Simulation summary

orthorhombic molybdenum cobalt germanide MoCoGe₄ in Pmc2₁, (010) surface, d_slab = 16.1 Å | HSE06 (remark: doubtful: the cells may differ in a second way, such as a distortion that only some of them made, so their differences needn't come from the stated change) | electron work function 4.36 eV
monoclinic strontium copper manganese telluride SrCuMnTe₃ in P2₁/m, (001) surface, d_slab = 9.0 Å | PBEsol | calculated electronic band gap 0.00 eV
rhombohedral Cd₆S₅Se in R3, neutral Se_{S} (site 1 of 3), 24-atom supercell, referenced to the pure elements | HSE06 | defect formation energy 0.07 eV
tetragonal scandium telluride Sc₅Te₄ in I4/m | mBEEF | electronic density of states near the Fermi level (within about 0.4 eV) 1.027 states/eV per atom
Bi4S3OTe2 in C222 | r²SCAN | electronic density of states near the Fermi level (within about 0.4 eV) 0.375 states/eV per atom
tetragonal Mg-V-Co compound MgVCo₂ in P4/mmm, (110) surface, d_slab = 8.1 Å | r²SCAN (remark: doubtful) | surface energy γ 2.13 J m-2
monoclinic Ca-Pd-Sn compound Ca₃Pd₂Sn₃ in C2/m, (010) surface, d_slab = 9.2 Å | r²SCAN | electronic density of states near the Fermi level (within about 0.2 eV) 0.522 states/eV per atom
orthorhombic KO₂Cl in Cmcm, Se_{Cl}, 1 in every 8 substituted | HSE06 | substitution energy E_sub -1.76 eV